[vdW-DF-cx] Ga2BPAs2 [Imm2], (001) biaxial strain, ε = +2% (remark: doubtful: the gap is so narrow that the bands may be inverted): hole eff. mass (directional harmonic avg.) = 0.162 m_e